Calculated properties

monoclinic AgO by Boltzmann equation in r2SCAN → fraction of the phonon thermal conductivity carried by interband tunneling at 300 K (r2SCAN BTE) 2.47 %, κL,max/κL,min at 300 K (r2SCAN, BTE) 1.56, κ_lat along the lowest-conductivity axis (T = 300 K, BTE, r²SCAN) 5.30 W/mK, mean relative phonon linewidth at 300 K (BTE, r2SCAN) 1.40 %, κl,avg (300 K, phonon BTE, r2SCAN) 6.65 W/mK, isotropically averaged lattice contribution to the thermal conductivity for a crystallite size of 50 nm at 300 K (DFT, r2SCAN) 4.6 W/mK
Sr2Zn3(PO4)2(TeO3)2 (space group P21/c) by r2SCANh (remark: without LO-TO splitting) → highest-frequency Γ mode without LO–TO splitting 1118 1/cm
Ti2MnB2 (2 0 1) surface (space group P4/mbm), NSP calculation by r2SCAN → E_surf 3.32 J m⁻²
TlBiSe2 (space group R-3m), temperature: 600, bands: hse06, doping: 19 by Boltzmann transport with scattering in proportion to the density of states (r2SCAN's bands fitted to HSE06's, with spin-orbit coupling) → S (ne = 10¹⁹ cm⁻³, T = 600 K, τ⁻¹ ∝ DOS) -20 uV/K, Seebeck coefficient at 600 K and a hole concentration of 10¹⁹ cm⁻³ (scattering rate proportional to the DOS) -9 uV/K